r2SCAN+rVV10 run on isolated TiO₂(100) slab of 8 cation layers cleaved from bulk anatase (I41/amd), 2×1 surface unit cell, area 72 Å², NH₃ adsorbed on both sides, 2 on each (remark: not checked against measurements) finished: surface stress along the 7.55 Å cell edge (tensile positive) = 2.41 N/m, surface stress in the in-plane direction orthogonal to the 7.55 Å edge of the surface cell (positive values tensile) = 1.46 N/m, absolute shear surface stress along the 7.55 Å lattice vector = 0.06 N/m